Sr2In2Al (C2/m) by r²SCAN -> R(450 nm) 57 %, R(550 nm) 56 %, R(633 nm) 53 %, R(650 nm) 53 %
La₃NiGa₃Sn₂ (#189) by r²SCAN -> R(450 nm) 56 %, R(550 nm) 50 %, R(633 nm) 57 %, R(650 nm) 56 %